Computed values

formula; symmetry; theory; result
Pd₂HfCa; P4/mmm, #123; DFT (r2SCAN); states at the Fermi level 0.57 per eV per atom
Ga₃PtRu₂Sc₃; P-62m, #189; DFT (r2SCAN); "nearest neighbours (Ru–Ga) 2.60 Å; nearest neighbours (Pt–Ga) 2.61 Å; nearest neighbours (Sc–Ru) 2.78 Å"
MnAgBaSe₃; P2₁/m, #11; DFT (r2SCAN); "states at the Fermi level per eV per atom of its element (Ag 4d) 0.084; states at the Fermi level per eV per atom of its element (Ba 5d) 0.063; states at the Fermi level per eV per atom of its element (Mn 3d) 0.21; states at the Fermi level per eV per atom of its element (Se 4p) 0.36"
Au₃K₂RbSb₂; R-3m, #166; r2SCAN+rVV10; "nearest neighbours (Au–Sb) 2.68 Å; nearest neighbours (K–K) 3.43 Å; nearest neighbours (Rb–Sb) 3.93 Å"
La₃SrAs₄; P2/c, #13; r2SCAN+rVV10; "plasma frequency 2.47 eV; rms Fermi velocity 2.98 ×10⁵ m/s; resistivity times mean free path 25.6 ×10⁻¹⁶ Ω m²; lowest plasma frequency 2.35 eV; highest plasma frequency 2.61 eV; resistivity times mean free path along best axis 23.9 ×10⁻¹⁶ Ω m²"
La2Zn3Ge4; Cmce; DFT (r2SCAN); "electrons per atom (filled shells, La 5d) 2.4; band centre from the Fermi level (filled shells, La 5d) -2.73 eV; electrons per atom (filled shells, La 4f) 0.2; band centre from the Fermi level (filled shells, La 4f) -1.47 eV; electrons per atom (filled shells, Zn 3d) 9.9; band centre from the Fermi level (filled shells, Zn 3d) -7.43 eV"
CrFr₂S₂; Ibam, #72; r2SCAN+rVV10 shifted to the HSE06 gap; "refractive index at 589 nm (along a) 2.12; refractive index at 589 nm (along b) 2.20; refractive index at 589 nm (along c) 2.24"
Al₂PdCo; P4/mmm, #123; DFT (r2SCAN); net magnetic moment 0.28 μB/atom
Rb₈Sb₂Se; Immm, #71; hybrid DFT (HSE06); calculated band gap 0.94 eV
InTl₂NaBr₄; P2/m, #10; r2SCAN+rVV10; "hole mass (at 12° from the normal to the bc plane) 0.31 m_e; hole mass (along b) 0.35 m_e; hole mass (at 12° from c) 0.36 m_e"
GaZn₁₂Au₆; R-3, #148; DFT (r2SCAN); states at the Fermi level 0.23 per eV per atom
In₃Ca₂Si₂; C2/m, #12; DFT (r2SCAN); "shear modulus 29.2 GPa; Young's modulus 73.1 GPa; Poisson ratio 0.25; density 4.81 g/cm³; hydrostatic bulk modulus 48.4 GPa; universal anisotropy index 0.83"
ordered W₀.₅Mo₀.₅TeSe; P3m1, #156; r2SCAN shifted to the HSE06 gap with spin–orbit coupling; "calculated onset above band gap 0.88 eV; onset of direct absorption at 10 per μm 1.66 eV; direct absorption at 589 nm 24 per μm; efficiency of an ideal solar cell 0.5 μm thick by direct absorption 5.4 %"
PtBa₄; Pm-3m, #221; DFT (r2SCAN); "mean Bader basin volume (Ba) 53.0 Å³; mean Bader basin volume (Pt) 47.2 Å³"
BiPbAgCl₆; P-31c, #163; r2SCAN+rVV10; "quadrupole coupling size (Bi) 21.7 MHz; highest NQR line (Bi) 3.61 MHz; field gradient Vzz (Cl) -9.08 ×10²¹ V/m²; field gradient's asymmetry (Cl) 0.98; quadrupole coupling size (Cl) 17.9 MHz; highest NQR line (Cl) 10.3 MHz"
C₁₀H₁₂Br₄O; P2₁, #4; r2SCAN+rVV10 shifted to the HSE06 gap; "onset of direct absorption at 1 per μm 4.60 eV; calculated onset above band gap 0.15 eV; onset of direct absorption at 10 per μm 4.64 eV; direct absorption at 589 nm 0.00 per μm; efficiency of an ideal solar cell 0.5 μm thick by direct absorption 0.0 %"